Computed values

AlCdPd2 (P4/mmm, No. 123) was studied in r2SCAN meta-GGA, where its mass per unit volume equals 9.40 g/cm^3, its E_compound − E_competing phases equals -15 meV atom⁻¹, its crystal binding energy relative to isolated atoms equals 3.94 eV per atom and its total DOS at the Fermi energy equals 0.35 per eV per atom.
Within r2SCAN+rVV10, ZrNI (R-3m, No. 166) is found to have an enthalpy of formation of -1.7 eV per atom.
Ga2TeS2 (I41md, No. 109) was studied in r2SCAN meta-GGA, where its mass per unit volume equals 4.22 g/cm^3, its E_compound − E_competing phases equals -22 meV atom⁻¹ and its crystal binding energy relative to isolated atoms equals 3.47 eV per atom.
Ti4TbN6 (Cmcm, No. 63) was studied in DFT (PBEsol), where its bulk modulus equals 241 GPa.